First-principles data

1. Au21Ag2Ba4Cs2 (C2/m): r²SCAN+rVV10 volume 23.7 Å³/atom